Calculated properties

HSE gives Mo replacing Si (MoSi) in zinc-blende SiC (M_tot = 1 μ_B at q = +1, M_tot = 2 μ_B at q = 0) (remark: such values missed their lab check) a full width at half maximum of the emission band at 0 K for electron capture at charge +1 of 0.40 eV and a luminescence band width at 0 K for capture of a hole by the defect with charge 0 of 0.40 eV.
HSE gives an Al–vacancy defect pair (AlSi–VN) in β-Si3N4 in P6_3/m (N site type: 3 × Si at mean 1.73 Å, spin polarization 0 μB at q = 0 and 1 μB at q = -1) (remark: such values missed their lab check) a full width at half maximum of the emission band at 0 K for electron capture at charge 0 of 0.56 eV and a luminescence band width at 0 K for capture of a hole by the defect with charge -1 of 0.55 eV.
DD-r²SCAN gives a C–La defect pair (CO–LaHf) in m-HfO2 (O site in a shell of 4 Hf, mean radius 2.20 Å, charge states -1 and -2 with net moments of 0 μB and 1 μB respectively, the -1 state being metastable) (remark: a lower electronic state was found; such values missed their lab check) a full width at half maximum of the emission band at 0 K for electron capture at charge -1 of 0.47 eV.